First-principles data

PET-OMAD-S+D3(BJ) (machine-learned potential) run on Cd3Zn2STe4 (space group R3m) finished: C44 = 13.15 GPa, Poisson's ratio (Voigt–Reuss–Hill average) = 0.360, longitudinal sound velocity vl (polycrystalline) = 3.501 km s⁻¹, polycrystalline transverse sound velocity = 1.637 km s⁻¹, θD^el = 179.4 K
LDA run on HfIn (space group P21/m, No. 11), on the lattice of NbIn finished: DOS within ~0.2 eV of EF = 0.826 states/eV per atom, ⟨vF⟩ = 3.337 10⁵ m/s
HSE12 run on ordered ScSe0.5S0.5 (space group R-3m, No. 166) finished: calculated band gap Eg = 0.00 eV
r2SCAN run on NbMoRu (space group P4/nmm) finished: DOS within ~0.2 eV of EF = 0.680 states/eV per atom, direction-averaged ωp = 4.688 eV, intraband plasma energy for polarisation parallel to the basal plane = 4.873 eV, c-axis unscreened plasma energy = 4.293 eV, (ρλ)_avg over directions = 10.97 10⁻¹⁶ Ω m², product of resistivity and electron mean free path in the ab plane = 9.872 10⁻¹⁶ Ω m²
Tersoff (force field) run on BeO (space group P42/mnm), +1% uniaxial strain along [110] finished: lowest q = 0 optical phonon frequency ν_opt (minus sign if imaginary) = 210.4 cm⁻¹
PBEsol run on TaSnSe2 (space group P-6m2, No. 187) finished: DOS within ~0.2 eV of EF = 0.365 states/eV per atom, ⟨vF⟩ = 5.222 10⁵ m/s, Voigt–Reuss–Hill shear modulus = 25.16 GPa, aggregate Young's modulus Y (VRH) = 67.48 GPa, C11 = 142.7 GPa, C12 = 37.85 GPa
PBEsol run on HfSnTe4 (space group I-4, No. 82) finished: lowest q = 0 optical phonon frequency ν_opt (minus sign if imaginary) = 26.37 cm⁻¹
HSE06 run on ordered In0.5Ga0.5Te (space group I4/mcm, No. 140), -0.5% uniaxial strain along [100] finished: strain energy per atom = 0.077 meV/atom, longitudinal stress in uniaxial tension (+) or compression (−) = -0.161 GPa
r2SCAN run on barium arsenide (space group P-3m1, No. 164) finished: ΔHf = -1.32 eV per atom
PBEsol run on SrGa2B2N (space group I4/mmm) finished: cell volume per atom = 13.2 A^3/atom
HSE06 run on ordered PtGe0.5Si0.5 (space group Pmn21, No. 31) finished: DOS within ~0.4 eV of EF = 0.200 states/eV per atom
PBEsol+DMFT run on NbCuCo4 (space group F-43m, No. 216) finished: maximum PM-phase persistent d-shell moment = 0.450 Bohr magnetons, instantaneous d-shell moment (maximum over sites) = 1.759 Bohr magnetons, m*/m_band = 1.743